Calculated properties

| Formula | Symmetry | Functional | Average interband contribution to Im(ε) in the 800–2500 nm range |
|---|---|---|---|
| SmPdAs | P6<sub>3</sub>mc | r2SCAN | 6.8 |
| NdCoSi<sub>3</sub> | I4mm | r2SCAN | 31 |
| Pd<sub>8</sub>Sb<sub>3</sub> | R-3c | r2SCAN | 50 |
| Sc<sub>4</sub>Ni<sub>2</sub>AlGe<sub>4</sub> | C2/m | r2SCAN | 27 |
| Ba2Si3 | Cmcm | r2SCAN | 24 |
| MgIr<sub>4</sub> | I4/m | r2SCAN | 71 |
| La2Pt3SnSi4 | P-4m2 | r2SCAN | 26 |
| NiHf2N2 | I4/mmm | r2SCAN | 11 |